First-principles data

VCo2NiSi5 in P3m1, (11-20) surface, 3.8 Å film / r²SCAN / surface energy γ 2.05 J m-2
Al5NbNi4 in #123, (110) slab, 8.1 Å film / GGA-PBEsol / surface energy γ 1.90 J m-2
Hf2IrO8Ti in #35, (100) slab, 10.0 Å film / r²SCAN / surface energy γ 1.37 J m-2
CSi7 in #121, (100) slab, 5.2 Å film / DFT-LDA (remark: doubtful: it includes the strain energy of another functional's geometry) / surface energy γ 1.62 J m-2